Calculated properties

At the PBEsol level, S_Al in ScAl3 [Pm-3m] (remark: not checked against measurements) shows a defect formation energy relative to the lowest-energy S site at the Al-rich limit where a native defect becomes spontaneous of 0.52 eV, a defect formation energy relative to the lowest-energy S site at the Sc-rich limit where a native defect becomes spontaneous of 0.00 eV and a ΔEf relative to the most stable S site (midpoint chemical potentials) of 0.00 eV. According to RPBE, S_i in Mo [Im-3m] (remark: not checked against measurements; may not be converged with the cell's size) has a formation energy above that of the most favorable S site of 2.40 eV. According to r2SCAN, S_i in Al [Fm-3m] (remark: not checked against measurements; may not be converged with the cell's size) has a formation energy above that of the most favorable S site of 1.19 eV. At the PBEsol level, S on Si's site in TiSi2 [Fddd] (with a the shortest axis and c the longest) (remark: not checked against measurements) shows a defect formation energy relative to the lowest-energy S site at the Ti-rich limit where a native defect becomes spontaneous of 0.00 eV, a defect formation energy relative to the lowest-energy S site at the Si-rich limit where a native defect becomes spontaneous of 0.00 eV and a ΔEf relative to the most stable S site (midpoint chemical potentials) of 0.00 eV. At the RPBE level, S_W in W [Im-3m] (remark: not checked against measurements) shows a formation energy above that of the most favorable S site of 0.00 eV. According to RPBE, sulfur displaced off-center from the cobalt lattice site in CoSi [P213] (remark: not checked against measurements) has a defect formation energy relative to the lowest-energy S site at the Co-rich limit where a native defect becomes spontaneous of 4.18 eV, a defect formation energy relative to the lowest-energy S site at the Si-rich limit where a native defect becomes spontaneous of 0.73 eV and a ΔEf relative to the most stable S site (midpoint chemical potentials) of 2.46 eV. According to RPBE, S_Cu in Cu [Fm-3m] (remark: not checked against measurements) has a formation energy above that of the most favorable S site of 0.00 eV.